When Fm-3m Au(100) on I4/mmm Ca4Bi2O(001) is calculated with r²SCAN+rVV10 (remark: this method failed a lab check: work of separation), the work of separation is 1.46 J/m².

When monoclinic Al2O3(100) covered by orthorhombic PtGe2(010) is calculated with r²SCAN+rVV10 (remark: this method failed a lab check: work of separation), the work of separation is 0.358 J/m².

When P42/mnm MgF2(100) on Fm-3m MgO(100) is calculated with r²SCAN+rVV10, the work of separation is 0.929 J/m², the shortest distance across is 1.98 Å and the interface dipole is 0.443 eV.

When ordered In0.875Ga0.125P (F-43m) is calculated with HSE06 with spin-orbit coupling where it matters, over all directions, the mean electron mass is 0.11 m_e.

We ran r²SCAN+rVV10 with HSE06 band edges on cubic Cu3NbS4(110) covered by cubic InSb(110) and found that its valence offset (film less substrate) is 1.26 eV and its conduction offset (film less substrate) is -1.23 eV.

When α-Pt2Si(112) covered by L12 ScRh3(110) is calculated with r²SCAN+rVV10, the work of separation is 4.39 J/m², the shortest distance across is 2.33 Å and the contact potential is -0.837 eV.

We ran r²SCAN+rVV10 on tetragonal MnF2(110) covered by orthorhombic Ni2Ge(101) and found that its shortest distance across is 2.01 Å and its interface dipole is -0.125 eV.

We ran r²SCAN+rVV10 on monoclinic BeP2(110) covered by fcc Au(111) and found that its shortest distance across is 2.33 Å and its interface dipole is -0.128 eV.

When In0.6875Al0.3125As0.6875P0.3125/InxGa1−xP (x = 0.625), coherently strained to (110)-oriented InP is calculated with HSE06 + SOC, the electron barrier from the first layer into the second is -0.166 eV, the hole barrier from the first layer into the second is 0.0623 eV, the calculated first layer's gap is 1.31 eV and the calculated second layer's gap is 1.20 eV.

We ran r²SCAN+rVV10 on Ta-terminated Ta2AlC(0001) (211 MAX structure) covered by Ag(111) and found that its work of separation is 3.30 J/m², its work of adhesion (at most twice the metal's surface energy) is 2.48 J/m², its contact angle is 0 degrees and its spacing is 2.44 Å.

When Sn3Fe2Mn (Cmmm) is calculated with DFT-r2SCAN, the volume is 18.7 Å³/atom.

We ran r²SCAN+rVV10 with HSE06 band edges on cubic Ge(100) covered by orthorhombic RbO(013), coincidence cell 4 and found that its valence offset (film less substrate) is -1.01 eV and its conduction offset (film less substrate) is 1.82 eV.